{"formula": "monoclinic HfO2", "sg": "#14", "case": "Zr-Cu pair (Zr_Hf–Cu_i), charge +2, spin 1/2, about C1 symmetry, nucleus: Hf with 7 O at 2.04 to 2.23 Å and 1 Cu at 2.55 Å, 2.55 Å from the atom with the most spin, the higher in isotropic coupling's size of 2 such", "xc": "HSE06 hybrid DFT", "remark": "hardly checked against measurements for such a metal; the isotropic part lacks core polarization", "¹⁷⁷Hf principal hyperfine coupling constant (smallest in magnitude) [MHz]": -5.01, "¹⁷⁷Hf A-tensor eigenvalue of intermediate magnitude [MHz]": -5.37, "largest-magnitude principal value of the ¹⁷⁷Hf hyperfine tensor [MHz]": -6.14}
{"formula": "ordered Hf0.5Zr0.5O2", "sg": "#7", "case": "Y-H pair (Y_Zr–H_i), polar orthorhombic phase, Hf and Zr in alternate (001) planes, charge +1, spin 1/2, about C1 symmetry, nucleus: Hf with 7 O at 2.09 to 2.26 Å, 2.1 Å from the atom with the most spin", "xc": "HSE06 hybrid DFT", "remark": "a lower, rearranged state exists; the isotropic part lacks core polarization", "¹⁷⁷Hf principal hyperfine coupling constant (smallest in magnitude) [MHz]": -17.3, "¹⁷⁷Hf A-tensor eigenvalue of intermediate magnitude [MHz]": -17.5, "largest-magnitude principal value of the ¹⁷⁷Hf hyperfine tensor [MHz]": -19.1}